DFT results

Formula; Symmetry; System; Method; Remark; Volume [Å³ per atom]
Co₂Ti₂Dy; No. 139; +1.5% [100] uniaxial strain; SevenNet-0 (machine-learned potential); doubtful: it relaxed to a cell whose proportions differ from the given one's by over 8%; 16.8
TiTaNbIr; F-43m; -1% biaxial strain in the (001) plane; MS1; -; 15.8
Zr₂HfC; No. 15; -; MACE-MPA-0 (machine-learned potential); -; 18.6
Au₄H₄SeS₃; No. 8; -; r2SCAN+D3(BJ); -; 18.6